- the reaction NiCp(NO)* → Ni(NO)* + (Cp)* on Al/Ni-terminated NiAl(110) precovered with 10.7 H per nm², 0.94 nm² cell: rev-vdW-DF2 (remark: the barrier may be too high, as the path starts above the reactants' lowest state; the saddle has no imaginary mode on a rigid slab; the layer rearranges into a higher form than its reference, and a lower one may exist) Ni-C distance in the transition state (breaking bond) 2.77 Å, net Bader charge on the adsorbate in the transition state -1.73 e, zero-point correction to the forward barrier -0.07 eV